DFT results

Task: estimate the HISS result for hexagonal Ga4Pt6Sr (#187).
Answer: density of states N(E) averaged over approximately E_F ± 0.4 eV 0.281 states/eV per atom

Task: estimate the BEEF-vdW result for the (110) surface of VIrCuGa (F-43m) (18.9 Å film).
Answer: electron work function 4.87 eV

Task: estimate the HSE06 result for Pb4SnS4Se (Cm).
Answer: lattice parameter along the a axis 14.04 Å, lattice parameter b 4.223 Å, lattice constant c 10.43 Å, density ρ 7.141 g/cc, average distance from each atom to its closest neighbor 2.900 Å and lattice parameter β (conventional cell) 119.7 degrees

Q: What does PBEsol give for a neutral Cl vacancy (V_Cl) (site 3 of 3) in monoclinic CrRbCl3 (#15) (40-atom supercell) (remark: not the ground state)?
A: The total magnetic moment per cell is 33 μB and the largest on-site spin moment is 3.735 μB.

Q: What does r²SCAN give for the trigonal NbTaHf (11-20) surface (#156) (11.7 Å thick)?
A: The average distance from each atom to its closest neighbor is 2.770 Å, the film thickness t from the outermost nuclear positions is 9.393 Å and the shortest interatomic distance d_min is 2.698 Å.

Task: estimate the PBEsol+D3(BJ) result for the rhombohedral Mg4SeTe3 (11-20) surface (#160) (6.7 Å thick).
Answer: theoretical lowest direct bandgap 2.495 eV

Q: What does PBEsol give for orthorhombic Ni3CoY2Si2Ge2 (#24)?
A: The mean atomic volume is 14.8 Å^3/atom.

Task: estimate the PET-MAD-S 1.6 (machine-learned potential) result for tetragonal InTl4Br5 (#87).
Answer: lowest optical phonon frequency at Γ (imaginary shown as negative) -34.13 1/cm